DFT results

Task: estimate the MVS result for the (100) surface of InAl4As3Sb2 [C2] (4.7 Å film).
Answer: calculated band gap 0.48 eV